Simulation summary

formula & space group & system & functional & remark & result \\
\hline
Hf4Ir3Zn & I4/mmm & neutral Ir-on-Zn antisite, 32-atom cell, from the pure elements & DFT (PBEsol) & - & formation energy E_f -0.99 eV \\
Au4Cu2Zn3 (001) surface & C2/m & 11.8 Å film & DFT (PBEsol) & doubtful: the k-mesh, or the interpolation on it, may be too coarse & DOS within ~0.2 eV of EF 0.269 states/eV per atom \\
Zr3ScFeCo3 & C2/c & - & r2SCAN meta-GGA & - & mass density 7.076 g cm⁻³; average distance from each atom to its closest neighbor 2.745 Å; unit-cell parameter a 6.371 Å; cell length b 12.74 Å; cell parameter along the c axis 6.374 Å; β (conventional cell) 90.24 ° \\
RbMnCl3 & P4/mbm & - & WC & not the ground state & theoretical energy gap 0.92 eV \\
TaW4Mo & P-3m1 & neutral vacancy on the W sublattice (next to 3 Ta and 5 W), 36-atom cell, from the pure elements & r2SCAN meta-GGA & doubtful & formation energy E_f 3.71 eV \\
wolframite-type magnesium tungsten oxide & P2/c & Ag-for-W substitution, 1 in 4 & GAM & - & M_tot per cell 1 Bohr magnetons; largest single-site spin moment (m_max) 0.391 Bohr magnetons \\
IrRhAl6 & C2/m & - & PET-MAD-S 1.6 (machine-learned potential) & - & bulk elastic modulus 136 GPa \\
Ca6TiO8 & Fm-3m & N-for-O substitution (5-fold site), 6.25% N & vdW-DF-C09 & doubtful: the cells may be in different spin or electronic states, so their differences needn't come from the stated change & largest single-site spin moment (m_max) 0.654 Bohr magnetons \\